{"compound": "non-crystalline InGaZnO4", "system": "O atom (bonded to 2 In, 1 Ga and 1 Zn; 3.54 Å from the defect) at an O vacancy holding one H (charge -1; as H on metal; the missing O was bonded to 1 In, 1 Ga and 1 Zn; nearest metals In at 1.8 Å, Zn at 1.9 Å, Ga at 2.1 Å, In at 2.7 Å and In at 3.5 Å)", "method": "r2SCAN meta-GGA", "remark": "not checked against measurements; a learned potential made the glass; it may ionize in a larger cell; metals trap two of the electrons, and in HSE06 such forms are almost never as stable as charge +1; without the cell's charged background, about 0.2 eV higher per unit of positive charge; with the core hole its sign may differ", "initial-state O 1s core-level shift (CLS) from the mean O binding energy in the defect-free film [eV]": 0.09, "change in the atom's initial-state O 1s binding energy on introducing the defect [eV]": -0.10}
{"compound": "amorphous InGaZnO_x (In/Ga/Zn molar ratio 1/3/2)", "system": "O atom (bonded to 3 Ga; 3.77 Å from the defect) at interstitial H (charge -1; as a hydroxyl; nearest metals Ga at 2.3 Å, Zn at 2.5 Å, Ga at 2.8 Å, Zn at 2.8 Å and Ga at 2.9 Å)", "method": "r2SCAN meta-GGA", "remark": "not checked against measurements; a learned potential made the glass; metals trap two of the electrons, and in HSE06 such forms are almost never as stable as charge +1; without the cell's charged background, about 0.2 eV higher per unit of positive charge; with the core hole its sign may differ", "initial-state O 1s core-level shift (CLS) from the mean O binding energy in the defect-free film [eV]": 0.20, "change in the atom's initial-state O 1s binding energy on introducing the defect [eV]": 0.09}
{"compound": "amorphous InGaZnO_x (In/Ga/Zn molar ratio 5/1/6)", "system": "O atom (bonded to 2 In and 2 Zn; 3.73 Å from the defect) at interstitial H (charge +1; as a hydroxyl; nearest metals Zn at 2.3 Å, In at 2.4 Å, In at 2.5 Å, Zn at 2.6 Å and In at 3.0 Å)", "method": "r2SCAN meta-GGA", "remark": "not checked against measurements; a learned potential made the glass; without the cell's charged background, about 0.2 eV higher per unit of positive charge; with the core hole its sign may differ", "initial-state O 1s core-level shift (CLS) from the mean O binding energy in the defect-free film [eV]": 0.19, "change in the atom's initial-state O 1s binding energy on introducing the defect [eV]": 0.14}
{"compound": "amorphous In-Ga-Zn oxide (In:Ga:Zn = 1:4:1)", "system": "O atom (bonded to 1 In and 2 Ga; 3.11 Å from the defect) at interstitial H (charge -1; as a hydroxyl; nearest metals Ga at 2.4 Å, Ga at 2.4 Å, Ga at 2.4 Å, Ga at 2.5 Å and Ga at 2.8 Å)", "method": "r2SCAN meta-GGA", "remark": "not checked against measurements; a learned potential made the glass; it may ionize in a larger cell; metals trap two of the electrons, and in HSE06 such forms are almost never as stable as charge +1; without the cell's charged background, about 0.2 eV higher per unit of positive charge; with the core hole its sign may differ", "initial-state O 1s core-level shift (CLS) from the mean O binding energy in the defect-free film [eV]": -0.32, "change in the atom's initial-state O 1s binding energy on introducing the defect [eV]": -0.15}
{"compound": "amorphous InGaZnO_x (In/Ga/Zn molar ratio 4/1/1)", "system": "O atom (bonded to 3 In and 1 Zn; 3.33 Å from the defect) at an O vacancy (charge 0; the missing O was bonded to 4 In; nearest metals In at 1.7 Å, In at 1.9 Å, In at 2.4 Å, In at 2.7 Å and In at 3.5 Å)", "method": "r2SCAN meta-GGA", "remark": "not checked against measurements; a learned potential made the glass; with the core hole its sign may differ", "initial-state O 1s core-level shift (CLS) from the mean O binding energy in the defect-free film [eV]": 0.16, "change in the atom's initial-state O 1s binding energy on introducing the defect [eV]": 0.03}
{"compound": "amorphous InGaZnO_x (In/Ga/Zn molar ratio 2/1/3)", "system": "O atom (bonded to 1 Ga and 2 Zn; 2.79 Å from the defect) at an O vacancy holding two H (charge +2; as one H on metal and a hydroxyl; the missing O was bonded to 1 In and 3 Zn; nearest metals Zn at 1.7 Å, Zn at 2.2 Å, Zn at 2.2 Å, In at 2.5 Å and Zn at 3.0 Å)", "method": "r2SCAN meta-GGA", "remark": "not checked against measurements; a learned potential made the glass; without the cell's charged background, about 0.2 eV higher per unit of positive charge; with the core hole its sign may differ", "initial-state O 1s core-level shift (CLS) from the mean O binding energy in the defect-free film [eV]": 0.22, "change in the atom's initial-state O 1s binding energy on introducing the defect [eV]": -0.15}
{"compound": "amorphous In-Zn oxide (In:Zn = 2:1)", "system": "O atom (bonded to 2 In and 2 Zn; 3.78 Å from the defect) at interstitial H (charge -1; as a hydroxyl; nearest metals Zn at 2.2 Å, In at 2.6 Å, Zn at 2.9 Å, In at 3.1 Å and In at 3.1 Å)", "method": "r2SCAN meta-GGA", "remark": "not checked against measurements; a learned potential made the glass; the structure isn't a minimum in HSE06; it may ionize in a larger cell; metals trap two of the electrons, and in HSE06 such forms are almost never as stable as charge +1; includes a lasting rearrangement of the glass; without the cell's charged background, about 0.2 eV higher per unit of positive charge; with the core hole its sign may differ", "initial-state O 1s core-level shift (CLS) from the mean O binding energy in the defect-free film [eV]": 0.81, "change in the atom's initial-state O 1s binding energy on introducing the defect [eV]": 0.49}
{"compound": "amorphous InGaZnO_x (In/Ga/Zn molar ratio 1/3/6)", "system": "O atom (bonded to 1 In, 1 Ga and 1 Zn; 3.46 Å from the defect) at an O vacancy (charge +2; the missing O was bonded to 1 In, 2 Ga and 1 Zn; nearest metals Zn at 2.3 Å, In at 2.6 Å, Ga at 2.8 Å, Ga at 2.9 Å and Ga at 3.1 Å)", "method": "r2SCAN meta-GGA", "remark": "not checked against measurements; a learned potential made the glass; without the cell's charged background, about 0.2 eV higher per unit of positive charge; with the core hole its sign may differ", "initial-state O 1s core-level shift (CLS) from the mean O binding energy in the defect-free film [eV]": -0.54, "change in the atom's initial-state O 1s binding energy on introducing the defect [eV]": -0.24}